Calculated properties

HSE06 ΔSCF on r2SCAN geometries predicts that a substitutional Ga impurity at the Sn site in cassiterite (tin(IV) oxide) (charge -1, atom: Sn with 6 O at 2.05 to 2.09 Å, 3.1 Å from the defect) (remark: such values missed their lab check, which had only other elements) has a Sn 3d core-level shift relative to the perfect crystal of -0.45 eV.